According to r²SCAN+rVV10, RbSbP2S6 [P21] has an average volume per atom of 25.3 A^3/atom.